Computed values

r²SCAN predicts that a Cd dopant on an In site (site 2 of 3) in Hf6In5Sb [Cmmm] (1 out of 15) has a DOS within ~0.4 eV of EF of 0.564 states/eV per atom.
vdW-DF-cx predicts that a 2D sheet of Ti3Te2 [I4/mmm] (3 layers thick) has a DOS within ~0.2 eV of EF of 0.838 states/eV per atom.
HSE gives Sr2Ca2SbBiO [I4mm] (remark: doubtful: it includes the strain energy of another functional's geometry) an E_f of -1.72 eV atom⁻¹.
PET-OMat-S (machine-learned potential) gives IrNi5Zn4 [P4/mmm] (remark: without LO-TO splitting) an ω_max(Γ) of 251 cm^-1.
rVV10 predicts that a 2D sheet of NbW2S4Te2 [Cm] (layer count 1) has a DOS within ~0.2 eV of EF of 0.428 states/eV per atom.
HISS gives TlSe-type InGaTe2 a calculated Eg^dir of 0.313 eV.
AM05 predicts that a Rh dopant on a Pt site (next to 3 Pt and 3 Te) in mitrofanovite Pt3Te4 [R-3m] (16.7% Rh substitution) has a DOS within ~0.4 eV of EF of 0.397 states/eV per atom.
r²SCAN predicts that the (11-20) surface of LiNbO3-type MgTiO3 [R3c] (5.1 Å film) has an ionization energy of 6.95 eV.